Simulation summary

Na2SnBr4 [Cmmm] by MS1 => me* 0.61 m0
Ta₆CN₅ [Amm2] by r²SCAN => average volume per atom 11.5 Å^3/atom
SrMgCu₂Hg₂ [P3̄m1] by LDA => density of states within about 0.2 eV of the Fermi energy 0.403 states/eV per atom, isotropic shear modulus μ (Hill approximation) 30.01 GPa, Young's modulus E in the Hill approximation 79.70 GPa, elastic stiffness constant C11 156.4 GPa, elastic stiffness constant C12 82.43 GPa, elastic stiffness constant C13 46.60 GPa
NaSe [Cmce] by PBEsol => lattice constant a 8.162 angstrom, lattice constant b 8.607 angstrom, c-axis lattice parameter 5.310 angstrom, crystallographic density Dx 3.631 g/cc, mean nearest-neighbour distance 2.728 angstrom [measured: NaSe (Li2O2 type, P63/mmc): density = 3.35 g/cm³]
CaLa₂Te₃ [P3̄m1] by PET-OMat-S (machine-learned potential) => B0 46 GPa
WReTeSe₃ [Pmn2₁] by vdW-DF3-opt1 => formation energy from the elements -0.21 eV/atom
TeSe₃O [P1], +2% biaxial strain in the (010) plane, other dimensions held by HSE06 => mean nearest-neighbour distance 2.159 angstrom
AgCu₈ [I4/mmm] by PBEsol (remark: without LO-TO splitting) => highest phonon wavenumber at q = 0 (without LO–TO splitting) 235 1/cm
Ti₄WNi₃ [P4/mmm] by PBEsol (remark: without LO-TO splitting) => highest phonon wavenumber at q = 0 (without LO–TO splitting) 322 1/cm
LaCoNiAs₂ [I4̄m2] by PBEsol => θD from elastic constants 301.6 K
B2NSb [R3m] by PBEsol => crystallographic density Dx 5.508 g/cc, mean nearest-neighbour distance 1.784 angstrom, lattice constant a 3.235 angstrom, c-axis lattice parameter 31.40 angstrom, average distance from the Sb site to its 4 nearest neighbors 2.153 angstrom
SrCuIn [C2/m] by vdW-DF-cx (remark: doubtful: it relaxed to a cell whose proportions differ from the given one's by over 8%) => average volume per atom 24.5 Å^3/atom
HfRu₂B₂ [I4/mmm], at 4 GPa by r²SCAN => density of states within about 0.2 eV of the Fermi energy 0.563 states/eV per atom
AuAs [I4/mmm] by PBEsol => average volume per atom 19.2 Å^3/atom
Sn₃CGe₂ [I4̄m2] by HSE06 => density of states within about 0.2 eV of the Fermi energy 0.048 states/eV per atom, isotropic shear modulus μ (Hill approximation) 43.04 GPa, Young's modulus E in the Hill approximation 107.7 GPa, elastic stiffness constant C11 132.1 GPa, elastic stiffness constant C12 34.92 GPa, elastic stiffness constant C13 49.61 GPa
Ta₂WMoC₄ [P3m1] by HSE06 (remark: doubtful: it includes the strain energy of another functional's geometry) => formation energy from the elements -0.14 eV/atom
GaAl₃Sb₂As₂ [Pmm2] by MN15 => theoretical band gap 2.48 eV
BiIn₃Se₆ [Pm], on the lattice of BiSb3Se6 by rVV10 => lowest zone-centre optic mode frequency (negative when imaginary) 28.44 1/cm
Cu₂AlBS₄ [I4̄], -0.8% biaxial strain in the (001) plane by HSE06 => lowest zone-centre optic mode frequency (negative when imaginary) 87.74 1/cm
TaNb₂MoP₄ [P3m1] by PET-OMAD-S (machine-learned potential) => elastic stiffness constant C44 175.4 GPa, VRH Poisson's ratio 0.264, longitudinal acoustic velocity (polycrystalline average) 6.411 km s⁻¹, transverse sound velocity vt of the polycrystalline aggregate 3.632 km s⁻¹, θD from elastic constants 486.4 K
GaAl2N3 [I-4m2], -3% biaxial strain in the (001) plane, other dimensions held by PBEsol => mean nearest-neighbour distance 1.865 angstrom, minimum distance from Ga to its nearest neighbors 1.906 angstrom, maximum first-shell bond length around gallium 1.906 angstrom
Ba4N2HCl [R-3m] by PBE0 => elastic stiffness constant C33 65.16 GPa, elastic stiffness constant C44 19.39 GPa, VRH Poisson's ratio 0.279, longitudinal acoustic velocity (polycrystalline average) 3.644 km s⁻¹, transverse sound velocity vt of the polycrystalline aggregate 2.018 km s⁻¹, θD from elastic constants 226.5 K
wurtzite-stannite Cu₂CdSiSe₄, +1% uniaxial strain along [100] by PET-OMat-S (machine-learned potential) (remark: without LO-TO splitting) => highest phonon wavenumber at q = 0 (without LO–TO splitting) 390 1/cm
thortveitite (scandium pyrosilicate) [C2/m], +0.5% uniaxial strain along [001] by PBEsol => low-frequency dielectric constant 10.5
CdZnSnSe₄ [I4̄] by r2SCAN+rVV10 => theoretical band gap 1.32 eV
isoferroplatinum (FePt₃), +1.6% biaxial strain in the (001) plane, other dimensions held by MEAM (force field) (remark: not the ground state) => energy relative to the unstrained structure 11.90 meV atom⁻¹, ⟨σ∥⟩ (tension positive) 8.027 GPa
rock-salt mercury monoxide [Fm3̄m] by LDA (remark: doubtful: it includes the strain energy of another functional's geometry) => total energy with respect to the P3221 structure 135.0 meV atom⁻¹
MgOsO₄ [P2/c] by MACE-MPA-0 (machine-learned potential) => average volume per atom 11.2 Å^3/atom
InSiTe₃ [R3̄] by PET-OMAD-S+D3(BJ) (machine-learned potential) => elastic stiffness constant C44 12.39 GPa, maximum zone-centre phonon frequency ω_max of the modelled cell 481.2 1/cm, VRH Poisson's ratio 0.302
InGa₂As₂Sb [P3m1] by r²SCAN => lattice constant a 4.214 angstrom, c-axis lattice parameter 10.44 angstrom, crystallographic density Dx 5.440 g/cc, mean nearest-neighbour distance 2.548 angstrom
YAlB [Cmcm] by r²SCAN => room-temperature resistivity 24.7 uOhm cm
silver(II) trifluoromethanesulfonate [P1̄] by HSEsol => density of states within about 0.4 eV of the Fermi energy 0.097 states/eV per atom